According to r2SCAN + SOC, Cs<sub>2</sub>TiPo<sub>3</sub>O<sub>12</sub> (R-3m, No. 166) has a VB spin splitting of 0.00 meV, a spin-splitting coefficient α<sub>VB</sub> of 0.00 eV Å, an energy separation of the spin-split conduction bands of 0.00 meV and a CB spin-splitting coefficient α of 0.00 eV Å. According to r2SCAN + SOC, Y<sub>2</sub>P<sub>4</sub>O<sub>13</sub> (C222<sub>1</sub>, No. 20) has a VB spin splitting of 0.00 meV and an energy separation of the spin-split conduction bands of 0.00 meV.